DFT results

| Compound | Case | Functional | Remark | Distance between Ge and its nearest neighbor O in the -2 charge state [Å] | Δr(Ge) from the lattice site, q = -2 [Å] |
|---|---|---|---|---|---|
| tetragonal ZrO$_{2}$ | Ge atom occupying a Zr lattice site | DFT-HSE06 | this charge state isn't settled | 2.23 | 0.00 |